DFT results

[HSE06 on r2SCAN+rVV10 geometries] 2H-stacked MoS2 (P63/mmc) in which phosphorus substitutes for 1.56% of the sulfur atoms (impurity density 5.8×10²⁰ cm⁻³), bulk layered structure, periodically repeated neutral impurities, r2SCAN+rVV10 lattice of the pure host, spin-orbit coupling not included (remark: this method missed its lab check): hole optical effective mass along c from the rigid bands of the pristine host at equal carrier density = 1.02 mₑ, optical mass m*_opt normal to c (undoped host, rigid bands, same hole concentration) = 0.711 mₑ
[TASK on r2SCAN geometries] heavily Zn-doped GaAlAs2 (P-4m2) with 3.12% substitution on the Al sublattice (3.4×10²⁰ cm⁻³), ordered alloy phase, periodic dopants in the neutral charge state, undoped r2SCAN lattice vectors, spin-orbit effects omitted (remark: the same calculation in HSE06 missed its lab check): hole optical effective mass along c from the rigid bands of the pristine host at equal carrier density = 0.460 mₑ, optical mass m*_opt normal to c (undoped host, rigid bands, same hole concentration) = 0.466 mₑ
[LAK on r2SCAN+rVV10 geometries] R3m γ-InSe with 6.25% P_Se (P concentration 1.1×10²¹ cm⁻³), bulk van der Waals crystal, ordered neutral dopants on the site next to 3 In in the layer's lower half along z, lattice fixed at undoped-host r2SCAN+rVV10 values, 3m site, without spin-orbit coupling (remark: the same calculation in HSE06 missed its lab check; another form is close in energy, and other methods may prefer it): hole optical effective mass along c from the rigid bands of the pristine host at equal carrier density = 0.335 mₑ, optical mass m*_opt normal to c (undoped host, rigid bands, same hole concentration) = 1.39 mₑ
[LAK on r2SCAN+rVV10 geometries] 2H-MoS2 (P63/mmc) with Sb on 1% of the S sites (3.7×10²⁰ cm⁻³), bulk layered crystal, periodic array of neutral dopants, at the undoped r2SCAN+rVV10 lattice, no spin-orbit coupling (remark: the same calculation in HSE06 missed its lab check): hole optical effective mass along c from the rigid bands of the pristine host at equal carrier density = 0.886 mₑ, optical mass m*_opt normal to c (undoped host, rigid bands, same hole concentration) = 0.736 mₑ
[TASK on r2SCAN geometries] Zn2SnO4 (P4122) with F on 3.12% of the O sites (1.5×10²¹ cm⁻³), periodic array of neutral dopants, site beside 3 Zn and 1 Sn, at the undoped r2SCAN lattice, site symmetry 1, no spin-orbit coupling (remark: the same calculation in HSE06 missed its lab check; another form is close in energy, and other methods may prefer it): optical effective mass along the c axis (undoped host, rigid bands, same electron concentration) = 0.482 mₑ, optical effective mass perpendicular to the c axis (undoped host, rigid bands, same electron concentration) = 0.489 mₑ
[LAK on r2SCAN geometries] heavily Be-doped InAlP2 (P-4m2) with 3.12% substitution on the Al sublattice (3.4×10²⁰ cm⁻³), ordered alloy phase, periodic dopants in the neutral charge state, undoped r2SCAN lattice vectors, spin-orbit effects omitted (remark: the same calculation in HSE06 missed its lab check): hole optical effective mass along c from the rigid bands of the pristine host at equal carrier density = 0.749 mₑ, optical mass m*_opt normal to c (undoped host, rigid bands, same hole concentration) = 0.591 mₑ